Computed values

| Formula | Space group | Case | Method | Remark | Result |
|---|---|---|---|---|---|
| decomposition of surface-bound SiH<sub>3</sub>SiH<sub>2</sub> to surface-bound SiH<sub>3</sub> and SiH<sub>2</sub> on silicon-terminated Mo<sub>3</sub>Si(110) | - | - | r2SCAN+rVV10//rev-vdW-DF2 | not checked against measurements; an adsorbate has partly split | reaction energy (each species adsorbed separately) -0.28 eV |
| WC | P-6m2 | free-standing 0.73 nm thick (11-20) film, 5 atomic layers, 300 K, current along [0001] | DFT (r2SCAN) | not checked against measurements; magnetic here, unlike the bulk, perhaps spuriously; functionals differ widely on its moments | ballistic conductance per width 5.07 G₀/nm; ballistic conductance per cross-sectional area 0.538 ×10¹⁵ S/m²; ratio to the bulk's ballistic conductance per area 2.43; ratio to the bulk's conductivity (at the same constant relaxation time) 2.20; share of the ballistic conductance in the majority spin channel 70 % |
| Si(001)(2×1)-H | - | band of the Ge-H stretch of GeH bonded to three Si (one mode per cell) at the reacting site after the step H* + H* → H2(g) (with one atom from each of two neighbouring top atoms that aren't dimerised (SiH-H and GeH-H); each site atom also has an outer H), 2.4 nm² surface cell | r2SCAN+rVV10 | not checked against measurements; this method's intensities are noisy on Si and Ge, and weak ones by twofold or more; the product may have lower forms | infrared intensity (per cell, field normal to the surface) 27 km/mol |
| MeOH adsorbed on bare hexagonal La2O3(0001) | - | coverage 0.83 per nm², intact | r2SCAN+rVV10 | at best metastable, as a reacted form is lower in r2SCAN+rVV10 | net Bader charge on the adsorbate -0.04 e; vacuum level shift on adsorption -0.01 eV |
| tetragonal (P42/nmc) phase of Hf<sub>0.5</sub>Zr<sub>0.5</sub>O<sub>2</sub> doped with Gd on 12.5% of cation sites, with 3.12% of the O sites vacant for charge compensation | - | polar-phase (001) in-plane lattice, ε<sub>∥</sub> = -2%, this phase in its lowest-energy epitaxial orientation, single quasirandom Hf<sub>14</sub>Zr<sub>14</sub>Gd<sub>4</sub>O<sub>62</sub> supercell | DFT (LDA) | not checked against measurements; the tetragonal cell is distorted, and is tetragonal only on average; nearer to cubic than to tetragonal; 4f levels left out | calculated band gap (counting any defect levels) 3.9 eV |
| amorphous 5:1:6 indium-gallium-zinc oxide | - | O atom (bonded to 4 In at 2.11 to 2.32 Å), pristine, quenched model 1 | LAK on r2SCAN geometries | such values missed their lab check; a learned potential made the glass | quadrupole coupling C_Q of ¹⁷O -2.42 MHz |
| bare Cu(111) surface | - | reaction RuO4 → RuO3* + O* at a full inhibitor layer of 1,3-dimethylimidazol-2-ylidene (bound by IMe → C5H7N2* + ½ H2; 3.4 per nm²), surface cell area 1.48 nm² | optB88-vdW//r2SCAN+rVV10 | not checked against measurements; the inhibitors move aside, over an unknown barrier | transition-state energy (relative to the separated reactants) -1.70 eV; activation barrier (from the adsorbed state) 0.92 eV; shift of the transition-state energy by the inhibitor (inhibited less uninhibited surface, each at its best site) 0.19 eV; reaction energy (from the separated reactants to the adsorbed products) -2.25 eV |
| a-SiCN:H with 39 at.% H (modeled as Si<sub>36</sub>N<sub>22</sub>C<sub>28</sub>H<sub>54</sub>) | - | reaction Si-CH3 + CH3OH → Si-OCH3 + CH4 of one molecule with one Si-CH3 bond, representative scissile bond of 1.86 Å, attacked Si center bearing 3 N and 1 C, departing C bearing 3 H and 1 Si, angled 109°, 112° and 113° from that bond | r2SCAN on r2SCAN+rVV10 geometries | the same calculation in r2SCAN+rVV10 missed its lab check on reaction energies; the glass is a bond-switching model | reaction energy (from the free gas and the empty glass, with the by-product removed to the gas, negative if favourable) -1.30 eV |